| formula | symmetry | theory | result |
|---|---|---|---|
| Sr6Pd3Au | P21/m | r2SCAN | Fermi-level DOS including spin-orbit effects 0.47 per eV per atom |
| GdAg3P2S8 | C2/c | r2SCAN | silver 4d occupation number per atom 9.9; centre of gravity of the occupied Ag 4d states with respect to the top of the valence band -3.06 eV; gadolinium 5d occupation number per atom 1.8; gadolinium 4f occupation number per atom 7.1; centre of gravity of the occupied Gd 4f states with respect to the top of the valence band -4.86 eV; phosphorus 3p occupation number per atom 2.8 |
| Hf4Fe3Pd | Pmmm | r2SCAN | total spin magnetization with SOC 2.14 μB per formula unit |
| Cs2Pm2PaSe6 | C2/m | r²SCAN+rVV10 | electron DOS mass m_de 1.1 m_0; conduction-band effective DOS at 300 K 3e+19 cm^-3; CB1–CB2 separation within the CBM spin channel 0.03 eV; energy of the opposite-spin conduction band minimum above the CBM 0.08 eV; DOS effective mass m*_DOS (holes) 12 m_0; effective density of states in the valence band at 300 K 1e+21 cm^-3 |
| Ti2CuN | Cmcm | r2SCAN | titanium 3d occupation number per atom 2.8; titanium 3d band centre (filled states only, Fermi level at zero) -2.50 eV; copper 3d occupation number per atom 9.7; copper 3d band centre (filled states only, Fermi level at zero) -3.29 eV; nitrogen 2p occupation number per atom 4.1; nitrogen 2p band centre (filled states only, Fermi level at zero) -5.58 eV |
| BaHfS3 | Pnma | r²SCAN+SOC | r²SCAN bandgap including SOC 1.48 eV |
| C10H22Cl6Ga2Se2 | P-1 | r²SCAN+rVV10 | K_0 11 GPa |
| LaMg4Ag | P-62m | r2SCAN | shear modulus G 20.0 GPa; Young's modulus 52.4 GPa; Poisson ratio 0.31; crystal density 3.90 g cm⁻³; hydrostatic bulk modulus 45.5 GPa; A_U 1.6 |